Simulation summary

barrier-top configuration for B diffusion into stepped Rh(211), B areal density 1.4 nm⁻², path endpoints: lowest-energy subsurface sites ≤ 2.15 Å and 2.15–4.3 Å deep by rev-vdW-DF2 => vibrational frequency of B in the fixed host (lower of two modes across the path) 434 cm⁻¹, vibrational frequency of B in the fixed host (higher of two modes across the path) 829 cm⁻¹